molybdenum diselenide in C2/m was studied in r²SCAN+rVV10, where its mean bond length between the Se site and its 3 nearest neighbours equals 2.562 Å.

Within r²SCAN+rVV10, CrSeBr in C2/m is found to have a mean bond length between the Se site and its 3 nearest neighbours of 2.470 Å.

Within r²SCAN+rVV10, TaNbPdSe6 in Cm is found to have a mean bond length between the Se site and its 3 nearest neighbours of 2.595 Å.

TiMoReSe6 in Cm was studied in r²SCAN+rVV10, where its mean bond length between the Se site and its 3 nearest neighbours equals 2.529 Å.